DFT results

Formula	Theory	Ideal work of separation [J/m^2]	Minimum interfacial distance [Å]	Contact potential difference [eV]
hexagonal YCu₅(101̄0)/cubic Ir(100) interface	r2SCAN+rVV10	4.88	2.43	-2.26